First-principles data

[r2SCAN+rVV10] PH₃ adsorbed on hydroxylated tetragonal SrTiO₃(001), SrO-terminated, with 3.3 OH bridging two Sr and 3.3 lattice OH per nm², 0.83 intact molecules per nm² (remark: the real surface's reconstruction is left out; the surface is metastable, as it has a lower form): d_min(P_ads-Sr_surf) = 3.33 Å, largest adsorption-induced change in P-H bond length = 0.004 Å